DFT results

HCO/Ru(0001) (methylcyclopentadienyl precoverage 1.9 nm⁻²) (supercell area of 1.59 nm²) was studied in rev-vdW-DF2 (remark: this method missed its lab check on clean surfaces; an adsorbed state may be short-lived), where its formation energy w.r.t. CH$_4$(g) + H$_2$O(g) + H$_2$(g) equals 1.05 eV. an O vacancy near the interface of SiO$_2$ on strain-relaxed Si$_{0.25}$Ge$_{0.75}$(001) (a-SiO$_2$, distance to interface 1: 1.5 Å, site coordination: 2 Si, E$_F$ = E$_{VBM}$(Si$_{0.25}$Ge$_{0.75}$), reference: O$_2$ molecule) was studied in HISS (remark: one site in one model; not converged with the cell's size; not checked against measurements), where its E$_f$ (q = +2) equals 7.16 eV. Ga_i point defect near the interface of a-HfO$_2$ on a-In$_3$GaZn$_2$O$_8$ (3.5 Å into the amorphous HfO2 from interface 1, bonded to 5 O at charge +3, bonded to 1 Hf + 3 O at charge +1, Fermi level at the VBM of amorphous In3GaZn2O8, against α-Ga) was studied in HSE (remark: one site in one model; not converged with the cell's size; a hybrid's energy for a metal is a doubtful reference; not checked against measurements), where its E$_f$ (q = +3) equals -7.19 eV, its E$_f$ (q = +2) equals -3.79 eV and its E$_f$ (q = +1) equals -1.52 eV. V_O defect in amorphous Ga-Sn oxide, Ga/Sn = 1/1 (mean over sites, E$_F$ = E$_c$, versus ½O$_2$) was studied in HSE (remark: a learned potential made the glass; not checked against measurements; some of its traps are shallow in r2SCAN, and may ionise in a larger cell; at some sites another trap is over 1 eV lower), where its E$_f$ (q = 0) equals 3.17 eV. interstitial fluorine in amorphous gallium zinc oxide (Ga:Zn = 2:1) (mean over 6 sites with 1 Ga + 1 Zn around the defect's anion, Fermi level at the conduction band minimum, against ½F2) was studied in HSE (remark: a learned potential made the glass; not checked against measurements), where its E$_f$ (q = -1) equals -3.63 eV. Within r²SCAN, In-site P near the Al$_2$O$_3$/InP(001) interface with indium-terminated InP (0.4 Å into the InP from interface 1, the upper cation-terminated (001) face of InP against Al2O3, at a site bonded to 3 O + 2 P, Fermi level at the VBM of InP, against black P and tetragonal In) (remark: one site in one model; a charge may be bound only by the small cell; not checked against measurements) is found to have an E$_f$ (q = 0) of 2.14 eV. O_i near the SiO$_2$/Al$_{0.25}$Ga$_{0.75}$N interface, both polar faces of Al$_{0.25}$Ga$_{0.75}$N (0.4 Å into the amorphous SiO2 from interface 2, the N face, (000-1), of Al0.25Ga0.75N against SiO2, bonded to 1 N + 1 Si at charge +1, bonded to 1 Al + 1 Ga + 1 Si at charge -2, Fermi level at the VBM of Al0.25Ga0.75N, against O2 molecules) was studied in r²SCAN (remark: one site in one model; includes a wider rearrangement of the stack; not checked against measurements), where its E$_f$ (q = +1) equals -0.52 eV. Within HSE, N_Si in the vicinity of the SiO$_2$/Si(001) interface (1.4 Å into the Si from interface 2, at a site bonded to 4 Si, Fermi level at the VBM of Si, against N2 molecules and Si) (remark: one site in one model; not checked against measurements) is found to have an E$_f$ (q = +1) of 0.58 eV, an E$_f$ (q = 0) of 0.75 eV and an E$_f$ (q = -1) of 1.68 eV. Within HSE06 (relaxed in HSE06), self-trapped holes (a peroxide at charge +2) in amorphous InGaZnO4 (cooled at 3 K/ps) (on atoms within a few Å of an O site at the top of the valence band, originally bonded to Ga at 1.86 Å, Zn at 2.01 Å, Ga at 2.08 Å, Zn at 2.16 Å, Fermi level at the conduction band minimum, against the perfect film) (remark: a learned potential made the glass; not checked against measurements, and a related check on crystals missed; one site in one model) is found to have an E$_f$ (q = +2) of 3.11 eV. a near-interface As vacancy at Al$_2$O$_3$ on cation-terminated In$_{0.5}$Ga$_{0.5}$As(001) (4.9 Å into the In0.5Ga0.5As from interface 1, the upper cation-terminated (001) face of In0.5Ga0.5As against Al2O3, at a site bonded to 2 Ga + 2 In, Fermi level at the VBM of In0.5Ga0.5As, against grey As) was studied in HSE (remark: one site in one model; includes a wider rearrangement of the stack; not converged with the cell's size; not checked against measurements), where its E$_f$ (q = 0) equals 2.98 eV. NH2 adsorbed on Rh(111) precovered with 11.9 F per nm² (1.01 nm² cell) was studied in rev-vdW-DF2 (remark: this method missed its lab check on clean surfaces; the layer rearranges into a higher form than its reference, and a lower one may exist), where its E$_{form}$ using NH$_3$ gas and H$_2$ gas as references equals -0.32 eV and its change in adsorption energy relative to the clean surface (positive = weaker binding) equals 0.17 eV. V_O defect in amorphous In-Ga-Mg oxide, In/Ga/Mg = 1/1/1 (mean over sites, E$_F$ = E$_c$, versus ½O$_2$) was studied in HISS (remark: a learned potential made the glass; not checked against measurements), where its E$_f$ (q = +2) equals 5.37 eV. Within r²SCAN, N on O's site near the interface of amorphous Al2O3 on amorphous InGaZnO4 (2.7 Å into the amorphous InGaZnO4 from interface 2, at a site bonded to 1 Ga + 2 In + 1 Zn, Fermi level at the VBM of amorphous InGaZnO4, against N2 molecules and O2 molecules) (remark: one site in one model; not checked against measurements) is found to have an E$_f$ (q = 0) of 4.58 eV. interstitially incorporated H close to where an amorphous SiO$_2$ film meets a single layer of MoS$_2$ (5.1 Å into the amorphous SiO2 from interface 2, bonded to 1 O at charge +1, bonded to 1 Si at charge -1, Fermi level at the VBM of monolayer MoS2, against H2 molecules) was studied in r2SCAN+rVV10 (remark: one site in one model; its depth differs with its charge; not checked against measurements), where its E$_f$ (q = +1) equals 0.10 eV and its E$_f$ (q = -1) equals 3.28 eV. Within r²SCAN, interstitial H near the Al$_2$O$_3$/Si(001) interface (3.7 Å into the Si from interface 1, the upper (001) face of Si against Al2O3, bonded to 2 Si at charge +1, bonded to 1 Si at charge -1, Fermi level at the VBM of Si, against H2 molecules) (remark: one site in one model; not checked against measurements) is found to have an E$_f$ (q = 0) of 1.36 eV and an E$_f$ (q = -1) of 2.03 eV. CH adsorbed on the Ir(111) surface precovered with 9.7 × 10^14 O atoms/cm² (supercell area of 1.03 nm²) was studied in rev-vdW-DF2 (remark: this method missed its lab check on clean surfaces; the layer rearranges into a higher form than its reference, and a lower one may exist; the search may have missed a lower arrangement of the layer), where its E$_{form}$ using CH$_4$ gas and H$_2$ gas as references equals 1.50 eV and its change in adsorption energy relative to the clean surface (positive = weaker binding) equals 1.09 eV. Within HSE, interstitial H near the HfO$_2$/Si(001) interface (0.8 Å into the amorphous HfO2 from interface 2, the lower (001) face of Si against HfO2, bonded to 1 O at charge +1, bonded to 2 Hf at charge -1, Fermi level at the VBM of Si, against H2 molecules) (remark: one site in one model; its depth differs with its charge; not checked against measurements) is found to have an E$_f$ (q = -1) of 1.08 eV. O interstitial in amorphous In-Ga-Zn-O (In:Ga:Zn = 2:3:1) (site hosting a peroxo group at defect charge 0, one O neighboring Ga at 1.97 Å and In at 2.33 and 2.57 Å, its partner In at 2.28 and 2.43 Å, Fermi level at the bottom of the conduction band, with respect to 1/2 O$_2$) was studied in HISS (remark: a learned potential made the glass; not checked against measurements, and a related check on crystals missed; a single hole may be bound too weakly; one site in one model), where its E$_f$ (q = -1) equals -0.51 eV. Al$_2$O$_3$/GaN(0001) with N_O near the interface (1.1 Å into the amorphous Al2O3 from interface 1, the Ga face, (0001), of GaN against Al2O3, at a site bonded to 2 Al + 1 Ga, Fermi level at the VBM of GaN, against N2 molecules and O2 molecules) was studied in HISS (remark: one site in one model; not checked against measurements), where its E$_f$ (q = 0) equals 4.68 eV and its E$_f$ (q = -1) equals 6.83 eV. CF$_2$C(O)CHC(CF$_3$)O adsorbed on the Al/Cu-terminated (001) surface of η2-CuAl, indexed with b < c < a was studied in rev-vdW-DF2 (remark: this method missed its lab check; some starts fell apart, so it may be short-lived), where its E$_f$ (vs. H$_2$O(g), CH$_4$(g), HF(g), H$_2$(g)) equals 6.74 eV. Within HISS, O vacancy in the vicinity of the a-HfO$_2$/a-La$_2$O$_3$ interface (at a depth of 0.4 Å in amorphous La$_2$O$_3$ from interface 2, with 1 Hf and 3 La nearest neighbors, E$_F$ = E$_{VBM}$ of a-La$_2$O$_3$, relative to molecular O$_2$) (remark: one site in one model; the defect moves or rebonds away from this site; a lower structure may be missing; not checked against measurements) is found to have an E$_f$ (q = +2) of -1.41 eV. CH3CCHCCH2 adsorbed on Al/Cu-terminated θ-CuAl2(101) was studied in r2SCAN+rVV10//rev-vdW-DF2 (remark: the same calculation in rev-vdW-DF2 missed its lab check), where its E$_{form}$ using CH$_4$ gas and H$_2$ gas as references equals 5.66 eV. Within r2SCAN+rVV10//rev-vdW-DF2, TiF adsorbed on Al-terminated γ-TiAl(110) precovered with 17.5 Al per nm² (1.37 nm² cell) (remark: the same calculation in rev-vdW-DF2 missed its lab check on clean surfaces; the slab's lower magnetic state isn't used) is found to have an E$_{form}$ (ref. Ti(s), HF(g), H$_2$(g)) of -1.83 eV. Within RPBE//rev-vdW-DF2, BH$_2$ adsorbed on the Mo(321) surface precovered with 6.3 × 10^14 Br atoms/cm² (supercell area of 1.11 nm²) (remark: the same calculation in rev-vdW-DF2 missed its lab check on clean surfaces) is found to have an E$_{form}$ using BH$_3$ gas and H$_2$ gas as references of -1.73 eV and a change in adsorption energy relative to the clean surface (positive = weaker binding) of 0.57 eV. Within HSE06 (relaxed in HSE06), interstitial oxygen in amorphous indium zinc oxide (In:Zn = 1:1) (at a site where it rests at charge 0 as a peroxide ion, with O bonded to Zn at 1.99 Å, In at 2.13 Å, Zn at 2.46 Å, and O bonded to Zn at 1.94 Å, In at 2.42 Å, Fermi level at the conduction band minimum, against ½O2) (remark: a learned potential made the glass; not checked against measurements, and a related check on crystals missed; one site in one model) is found to have an E$_f$ (q = 0) of 0.91 eV. Within HSE, Cl interstitial in amorphous In-Ga-Zn-O (In:Ga:Zn = 3:1:1) (site where the -1 charge state is a chloride anion, Cl coordinated to one Ga at 2.47 Å and two In at 2.68 and 2.92 Å, E$_F$ at the conduction band edge, with respect to 1/2 Cl$_2$) (remark: a learned potential made the glass; not checked against measurements; one site in one model) is found to have an E$_f$ (q = -1) of 0.14 eV. H_i near the Al$_2$O$_3$/4H-SiC(0001) interface (3.8 Å into the amorphous Al2O3 from interface 2, the C face, (000-1), of 4H-SiC against Al2O3, bonded to 2 O at charge +1, bonded to 1 O at charge -1, Fermi level at the VBM of 4H-SiC, against H2 molecules) was studied in HISS (remark: one site in one model; involves a charge that breaks a bond of the interface's own; the H stays a proton, with its electrons on the stack's own atoms; not checked against measurements), where its E$_f$ (q = -1) equals 0.82 eV. an interstitial H atom near the interface of In$_{0.5}$Ga$_{0.5}$As strained in-plane to InP(001) (3.1 Å into the In0.5Ga0.5As from interface 1, bonded to 1 As at charge +1, bonded to 1 Ga at charge -1, Fermi level at the VBM of In0.5Ga0.5As, against H2 molecules) was studied in HSE (remark: one site in one model; its depth differs with its charge; not checked against measurements), where its E$_f$ (q = -1) equals 2.18 eV. Within HISS, O interstitial in amorphous In-Ga-Zn-O (In:Ga:Zn = 4:1:1) (at a site where it rests at charge 0 as a peroxide ion, with O bonded to Ga at 1.94 Å, Zn at 2.11 Å, In at 2.47 Å, and O bonded to In at 2.25 Å, In at 2.29 Å, Fermi level at the conduction band minimum, against ½O2) (remark: a learned potential made the glass; not checked against measurements, and a related check on crystals missed; a single hole may be bound too weakly; one site in one model) is found to have an E$_f$ (q = -1) of -0.30 eV. Hf(NH2)F adsorbed on Hf/N-terminated HfN(100) was studied in optB88-vdW//rev-vdW-DF2 (remark: the same calculation in rev-vdW-DF2 missed its lab check), where its formation energy (reference phases: Hf(s), HF(g), NH$_3$(g), H$_2$(g)) equals -3.59 eV. Within r2SCAN+rVV10//rev-vdW-DF2, H adsorbed on the Si-terminated (112) surface of tetragonal WSi$_2$ with 5.6 preadsorbed I atoms per nm² (supercell area of 1.24 nm²) (remark: the same calculation in rev-vdW-DF2 missed its lab check on clean surfaces; the surface itself rearranges; the layer has a lower arrangement that the search missed; may include a further rebuilding of the surface) is found to have a formation energy w.r.t. H$_2$ gas of -0.33 eV and a change in adsorption energy relative to the clean surface (positive = weaker binding) of 0.36 eV. an O vacancy holding one H in amorphous In-Sc oxide (In:Sc = 5:1) (mean over sites, Fermi level at the conduction band minimum, against ½O2 and ½H2) was studied in HISS (remark: a learned potential made the glass; not checked against measurements; some of its traps are shallow in r2SCAN, and may ionise in a larger cell; at some sites another trap is over 1 eV lower), where its E$_f$ (q = -1) equals 4.92 eV.